Q: What does GGA-PBE give for Th₁₀Sn₇ (P3̄1m, no. 162)?
A: The magnetic moment is 0.00 μB per atom.

Task: estimate the r²SCAN result for Y₅Pd₂Bi (I4/mcm, no. 140).
Answer: magnetic moment 0.00 μB per atom

Q: What does r²SCAN give for Sr(OH)Cl (strontium hydroxychloride) (P6₃mc, no. 186)?
A: The magnetic moment is 0.00 μB per atom.

Task: estimate the r2SCAN+rVV10 result for Ca₂ZrHO₂ (P4/nmm, no. 129).
Answer: magnetic moment 0.00 μB per atom

Task: estimate the r²SCAN result for MgCu2-type BaRh₂.
Answer: magnetic moment 0.19 μB per atom

Q: What does r²SCAN give for CaIrSi (P2₁3, no. 198)?
A: The magnetic moment is 0.00 μB per atom.

Task: estimate the r2SCAN+rVV10 result for SrZrN₂ (R3̄m, no. 166).
Answer: magnetic moment 0.00 μB per atom

Task: estimate the r²SCAN result for C15 TmPt₂ (remark: 4f moments left out).
Answer: magnetic moment 0.00 μB per atom

Q: What does r²SCAN give for RbAlSi (P4/nmm, no. 129)?
A: The magnetic moment is 0.00 μB per atom.

Task: estimate the r2SCAN+rVV10 result for alpha-cesium bifluoride.
Answer: magnetic moment 0.00 μB per atom

Task: estimate the r²SCAN result for Ru₃SiP (P3m1, no. 156).
Answer: magnetic moment 0.00 μB per atom

Q: What does r²SCAN give for Mg2Zr5C3N3 (R3m)?
A: The magnetic moment is 0.00 μB per atom.

Q: What does HSE06+D3 give for CuAlTe2 (P-4m2)?
A: The magnetic moment is 0.00 μB per atom.

Task: estimate the r²SCAN result for Tm₃Cu₄Ga₄ (Immm, no. 71) (remark: 4f moments left out).
Answer: magnetic moment 0.00 μB per atom

Q: What does r²SCAN give for BaMg₂Sb₂ (Pnma, no. 62)?
A: The magnetic moment is 0.00 μB per atom.

Task: estimate the r²SCAN result for Ba3CaTb8Pd4O20 (Fdd2) (remark: 4f moments left out).
Answer: magnetic moment 0.00 μB per atom